Computed values

Task: estimate the hybrid DFT (HSE06) result for cubic Sr₂MnZrO₆ (space group Fm3̄m).
Answer: ε∞ 4.94, refractive index 2.22, birefringence magnitude 0.000, sub-gap reflectivity R 0.144 and electronic polarisability 16.8 Å³ per formula unit

Task: estimate the r²SCAN+U result for monoclinic YVF₇ (space group P2₁/c) (at 300 K).
Answer: median MFP of heat-carrying phonons 15 nm, median speed of heat-carrying phonons 3.0 km s⁻¹ and median lifetime of heat-carrying phonons 4.2 ps

Task: estimate the HSE06 + SOC result for free holes in orthorhombic La₂CuSbS₅ (space group Ima2).
Answer: Seebeck coefficient (1e+18 cm⁻³ doping, 300 K) 596 uV/K, Seebeck coefficient (1e+19 cm⁻³ doping, 300 K) 400 uV/K, Seebeck coefficient (1e+20 cm⁻³ doping, 300 K) 225 uV/K and Seebeck coefficient (1e+21 cm⁻³ doping, 300 K) 121 uV/K

Q: What does DFT (r2SCAN) give for Ba2CaMgAl2F14 (space group C2/c)?
A: The ΔEf is -4.07 eV/atom.